formula & symmetry & case & method & result \\
\hline
SrVO3 & P21/m & Nb incorporated on the vanadium sublattice, sublattice concentration 1/6 & r2SCAN & substitution energy 0.33 eV \\
Ba2AuCu & Fm-3m & (110) face, film 11.0 angstroms in thickness & HSE06 & WF 2.22 eV \\
CaLaPt4 & F-43m & neutral Ca-on-La antisite, 24-atom host supercell & MS1 & D(E) averaged from about 0.4 eV below to about 0.4 eV above E_F 0.595 states/eV per atom \\
LiCrGe2O6 & C2/c & (001) face, film 10.2 angstroms in thickness & HISS & ionisation energy 7.88 eV \\
UPTe & I4/mmm & (100) surface, 8.0 Å film & rVV10 & D(E) averaged from about 0.2 eV below to about 0.2 eV above E_F 1.240 states/eV per atom; spin polarization near the Fermi level 59.06 %; maximum local spin moment 1.520 μ_B \\
Co3Sn2 & C2/m & - & r2SCAN & lattice parameter a 9.189 Å; unit-cell parameter b 5.301 Å; cell length c 7.162 Å \\
YScZn6 & P4/mmm & Ga incorporated on the Zn sublattice (next to 8 Zn), sublattice concentration 1/24 & r2SCAN & substitution energy 0.14 eV \\
ZrSb & Cmcm & - & HSE06 & theoretical bandgap energy 0.00 eV \\